DFT results

[rev-vdW-DF2//r2SCAN+rVV10] amorphous SiO2 with 1.4 free OH per nm², ligand transfer O* + NbCl5 → O-NbCl4* + Cl*, which hands Cl to a top Si atom (originally bonded to 4 O), 1.45 nm² cell (remark: not checked against measurements; a higher saddle may lie on the way; a lower path may exist; one patch of a glass that a learned potential made; the site is in a strained three-membered ring; the surface is metastable, as it has a lower form): intrinsic activation energy (relative to the adsorbed reactant) = 0.88 eV, ΔE_TS (relative to the separated reactants) = 0.09 eV, reverse barrier = 1.48 eV, highest overall barrier between any state and a later state on the energy profile = 0.88 eV
[optB88-vdW//r2SCAN+rVV10] Ru(0001), with a quarter layer of O in hcp hollows (2×2), reaction Ru(tmm)(CO)3 → C7H5O3Ru* + H* (by C-H scission, on the surface's metal atoms; Ru(tmm)(CO)3 = tricarbonyl(trimethylenemethane)ruthenium), 1.01 nm² cell (remark: r2SCAN+rVV10 missed its lab check on barriers): E_a from the adsorbed state = 1.13 eV, saddle-point energy relative to the isolated reactants = -1.36 eV
[ωB97M-V//r2SCAN+rVV10] (0001)-oriented α-Al2O3 with a hydroxylated surface, 15.3 bridge-bonded OH per nm², reaction O-H* + O-BCl2* → (O)2BCl* + HCl (later ligand exchange; following O-H* + BCl3 → O-BCl2* + HCl; the grafted B is bonded to one O of the surface), 1.37 nm² surface cell (remark: r2SCAN+rVV10 missed its lab check on barriers): energy barrier = 0.50 eV, reverse barrier from the adsorbed products = 0.84 eV, energetic span δE, max(E_j − E_i) with state j after state i, desorption included = 0.52 eV
[r2SCAN+rVV10] monolayer WSe2, etch step F2(g) → 2 F (together on 1 Se) (F2 breaking its F-F bond), 1.51 nm² surface cell (remark: not checked against measurements; no saddle was found): activation energy from the initial state = 0.00 eV
[rev-vdW-DF2//r2SCAN+rVV10] amorphous TiO2 with 4.1 OH per nm², reaction OH* + EtOH → OEt* + H2O (EtOH = ethanol), 1.46 nm² cell (remark: r2SCAN+rVV10 missed its lab check on barriers; a lower path may exist; one patch of a glass that a learned potential made; the saddle may be that of another motion): E_a from the adsorbed state = 0.46 eV, saddle-point energy relative to the isolated reactants = -0.61 eV
[rev-vdW-DF2//r2SCAN+rVV10] Si(100)-(2×1), with one H on each dimer atom, reaction Si-H* + Si(nPr)Cl3 → Si-Si(nPr)Cl2* + HCl (ligand exchange on a hydrogen-ended surface), 1.18 nm² cell (remark: not checked against measurements): activation barrier from the adsorbed state = 1.70 eV, energy of the transition state above the separated reactants = 1.31 eV, reverse barrier from the adsorbed products = 1.13 eV, energetic span δE, max(E_j − E_i) with state j after state i, desorption included = 1.70 eV
[rev-vdW-DF2//r2SCAN+rVV10] bare TiN(100), reaction SiMe3(OMe) → C4H11OSi* + H* (by C-H scission, on the surface's metal atoms; SiMe3(OMe) = methoxytrimethylsilane), 1.16 nm² cell (remark: r2SCAN+rVV10 missed its lab check on barriers): E_a from the adsorbed state = 1.54 eV, saddle-point energy relative to the isolated reactants = 0.71 eV
[HSE06-D3(BJ)//r2SCAN+rVV10 with a CCSD(T) cluster correction] otherwise H-terminated Si(001)-(2×1) with rebonded SB steps, reaction Br* + H* → HBr(g) (recombinative desorption) at the two atoms of the upper terrace's last dimer (Ge-Br and Ge-H), 4.73 nm² surface cell (remark: r2SCAN+rVV10 missed its lab check on barriers; a lower path may exist; the saddle may be that of another motion): energy barrier = 2.03 eV, reverse barrier from the adsorbed products = 0.02 eV, energetic span δE, max(E_j − E_i) with state j after state i, desorption included = 2.29 eV
[optB88-vdW//r2SCAN+rVV10] amorphous RuO2 film on Ru(0001) bearing 3.8 OH/nm² (model of the native oxide on Ru), reaction O-H* + HfCl4 → O-HfCl3* + HCl, 1.57 nm² supercell (remark: r2SCAN+rVV10 missed its lab check on barriers; a structure isn't fully relaxed; includes a change of the surface's moments; its electronic state is in doubt; one patch of a glass that a learned potential made): E_a from the adsorbed state = 1.01 eV
[r2SCAN+rVV10] amorphous MoO3 with 4.1 OH per nm² (a model of molybdenum's native oxide), reaction O-H* + HfCp2Me2 → O-Hf(C5H5)2Me* + CH4 (HfCp2Me2 = bis(cyclopentadienyl)dimethylhafnium), 1.46 nm² cell (remark: this method missed its lab check on barriers; from a constrained structure, not a true saddle; one patch of a glass that a learned potential made): E_a from the adsorbed state = 0.58 eV, saddle-point energy relative to the isolated reactants = -0.33 eV
[r2SCAN+rVV10] Cu(100), with half a layer of Cl in fourfold hollows (c(2×2)), reaction H2 → H* + H* (on the surface's metal atoms), 1.01 nm² supercell (remark: this method missed its lab check on barriers): E_a from the adsorbed state = 1.61 eV, saddle-point energy relative to the isolated reactants = 1.57 eV
[ωB97M-V//r2SCAN+rVV10] NH2/NH-terminated β-Si3N4(0001) (6.0 NH2 nm⁻², 6.0 NH nm⁻²), reaction N-ZrCl3* + NH3 → N-ZrCl2(NH2)* + HCl (co-reactant's ligand exchange; following N-H* + ZrCl4 → N-ZrCl3* + HCl; the grafted Zr is bonded to one N and three NH2 of the surface), 1.50 nm² surface cell (remark: r2SCAN+rVV10 missed its lab check on barriers; the saddle may be that of another motion): activation barrier from the adsorbed state = 1.40 eV, energy of the transition state above the separated reactants = 0.90 eV, reverse reaction barrier measured from an intermediate = 1.01 eV, energetic span δE, max(E_j − E_i) with state j after state i, desorption included = 1.79 eV